Within r²SCANh, monoclinic LaVI5O16 (P21/c) is found to have a net moment of 0.04 μB per atom.